First-principles data

With r²SCAN+rVV10, we obtain for C21H14F2OS (P21) a distance to the next valence band of 0.07 eV. With r²SCAN + spin-orbit coupling, we obtain for Ba4AlSbO8 (Cmmm) a valence spin splitting of 0.00 meV, a valence spin splitting coefficient α of 0.00 eV Å, a conduction spin splitting of 0.00 meV and a conduction spin splitting coefficient α of 0.00 eV Å. Calculations on tetragonal La2Ni5C3 (P4/mbm) with r2SCAN yield an absorption of a small sphere in water (400 to 700 nm) of 18 μm²/μm³ and an absorption of a small sphere in water (700 to 1350 nm) of 6.3 μm²/μm³. With r2SCAN, we obtain for orthorhombic Li2MnH5 (Pmn21) an electron mass (along a) of 1.4 m_e, an electron mass (along c) of 4.3 m_e and an electron mass (along b) of 7.9 m_e.